Computed values

Within r2SCAN+rVV10 shifted to the HSE06 gap, monoclinic NpPb₂Cl₈ (C2/m, #12) is found to have a refractive index at 589 nm (along b) of 1.95, a refractive index at 589 nm (at 38° from c) of 1.98 and a refractive index at 589 nm (at 20° from a) of 2.06.